crystal & symmetry & system & functional & remark & result \\
\hline
monoclinic Nb$_{4}$Si$_{3}$V & #15 & - & HSE & - & D(E) averaged from about 0.4 eV below to about 0.4 eV above E$_{F}$ 0.427 states/eV per atom \\
cubic GaMg$_{3}$Ni$_{2}$ & #227 & $\mathrm{C_{i}}$[0] center, 24-atom cell & SCAN & - & D(E) averaged from about 0.4 eV below to about 0.4 eV above E$_{F}$ 0.417 states/eV per atom \\
orthorhombic InPd$_{2}$Sr$_{5}$ & #69 & $\mathrm{Ba_{Sr}}$ center (3-fold site), 1 in 20 & r²SCAN & - & D(E) averaged from about 0.4 eV below to about 0.4 eV above E$_{F}$ 0.516 states/eV per atom \\
orthorhombic CCuN$_{2}$ & #63 & - & LDA & doubtful & D(E) averaged from about 0.4 eV below to about 0.4 eV above E$_{F}$ 0.358 states/eV per atom \\
Mo3ReS4Se4 & Imm2, No. 44 & - & MS0 & doubtful: the average over energy may be far from the value at the Fermi level itself, and can even change the other way & D(E) averaged from about 0.4 eV below to about 0.4 eV above E$_{F}$ 0.231 states/eV per atom \\
monoclinic In$_{5}$Sn$_{2}$ & #12 & $\mathrm{H_{i}}$[0] center, 28-atom cell & r²SCAN & - & D(E) averaged from about 0.4 eV below to about 0.4 eV above E$_{F}$ 0.445 states/eV per atom \\
tetragonal Cu$_{8}$V & #139 & - & HSE & not the ground state & D(E) averaged from about 0.4 eV below to about 0.4 eV above E$_{F}$ 0.281 states/eV per atom; spin polarisation near the Fermi level 5.99 %; highest spin magnetic moment among all atomic sites 2.360 Bohr magnetons \\
orthorhombic AlHf$_{3}$N & #63 & $\mathrm{B_{N}}$ center, 1 in 6 & GGA-PBEsol & - & D(E) averaged from about 0.4 eV below to about 0.4 eV above E$_{F}$ 0.529 states/eV per atom \\
tetragonal MoPdTi$_{2}$ & #123 & $\mathrm{Cr_{Mo}}$ center, 1 in 8 & optB86b-vdW & - & D(E) averaged from about 0.4 eV below to about 0.4 eV above E$_{F}$ 0.780 states/eV per atom \\
tetragonal Nb$_{2}$Rh$_{9}$Sc & #123 & $\mathrm{N_{i}}$[0] center, 48-atom cell & r2SCAN+SOC & - & D(E) averaged from about 0.4 eV below to about 0.4 eV above E$_{F}$ 0.648 states/eV per atom \\
rhombohedral Co$_{4}$Cu$_{3}$Ni & #166 & $\mathrm{Va_{Ni}}$[0] center, 32-atom cell & GGA-PBEsol & - & D(E) averaged from about 0.4 eV below to about 0.4 eV above E$_{F}$ 1.084 states/eV per atom; spin polarisation near the Fermi level -66.15 %; net spin magnetisation per cell 26.97 Bohr magnetons; highest spin magnetic moment among all atomic sites 1.669 Bohr magnetons \\
Ti4MnCu & P4/mmm & Zr substituting for Ti (13-fold site), 1 in 16 & HSE & - & D(E) averaged from about 0.4 eV below to about 0.4 eV above E$_{F}$ 0.727 states/eV per atom \\
CaPt2AlSi & P4/nmm & neutral Pt vacancy (4-fold site), 30-atom cell & r2SCAN+SOC & - & D(E) averaged from about 0.4 eV below to about 0.4 eV above E$_{F}$ 0.469 states/eV per atom \\
monoclinic Si$_{4}$Ta$_{3}$Zr$_{2}$ & #14 & - & GGA-PBEsol & - & D(E) averaged from about 0.4 eV below to about 0.4 eV above E$_{F}$ 0.349 states/eV per atom; Hill-averaged shear modulus G$_{H}$ 121.4 GPa; modulus of elasticity (Hill average) 300.5 GPa; isotropic Poisson ratio (VRH) 0.238; polycrystalline longitudinal sound velocity 6.091 km s⁻¹; transverse wave speed c$_{T}$ in a polycrystalline solid 3.573 km s⁻¹ \\
fluorite-type H$_{2}$V & - & $\mathrm{Va_{H}}$[0] center, 24-atom cell & LDA & - & D(E) averaged from about 0.4 eV below to about 0.4 eV above E$_{F}$ 0.480 states/eV per atom \\
Cu2CdGeSe2Te2 & Fmm2 & Bi substituting for Te, 1 in 8 & r²SCAN & - & D(E) averaged from about 0.4 eV below to about 0.4 eV above E$_{F}$ 0.182 states/eV per atom \\
LaCu2Ga3 & P6/mmm & - & HSE & - & D(E) averaged from about 0.4 eV below to about 0.4 eV above E$_{F}$ 0.264 states/eV per atom \\
tetragonal HfOTi$_{2}$Zr & #123 & - & GGA-PBEsol & - & D(E) averaged from about 0.4 eV below to about 0.4 eV above E$_{F}$ 0.916 states/eV per atom \\
hexagonal NSi$_{3}$Ta$_{5}$ & #193 & Ta-site vanadium (17-fold site), 10% V & r2SCAN+SOC & - & D(E) averaged from about 0.4 eV below to about 0.4 eV above E$_{F}$ 0.397 states/eV per atom \\
NbMo3S8 & - & neutral Mo vacancy (site 2 of 3) in a sheet, 36-atom cell & GFN1-xTB (tight binding) & - & D(E) averaged from about 0.4 eV below to about 0.4 eV above E$_{F}$ 0.609 states/eV per atom \\
orthorhombic MoN$_{2}$Zr & #62 & $\mathrm{B_{N}}$ center (next to 3 Mo and 3 Zr), 1 in 16 & HSEsol & - & D(E) averaged from about 0.4 eV below to about 0.4 eV above E$_{F}$ 0.192 states/eV per atom \\
CsCl-type RuV & - & $\mathrm{Ag_{V}}$ center, 1 in 16 & r²SCAN & - & D(E) averaged from about 0.4 eV below to about 0.4 eV above E$_{F}$ 1.219 states/eV per atom \\
trigonal Pt$_{2}$Se$_{10}$Sn$_{2}$Ta & #164 & $\mathrm{Ta_{Pt}}$[0] center, 45-atom cell & r2SCAN+D3(BJ) & - & D(E) averaged from about 0.4 eV below to about 0.4 eV above E$_{F}$ 0.249 states/eV per atom \\
Sc5CCl8 & C2/m & N substituting for Cl (site 2 of 4), 1 in 16 & mBEEF & - & D(E) averaged from about 0.4 eV below to about 0.4 eV above E$_{F}$ 0.355 states/eV per atom \\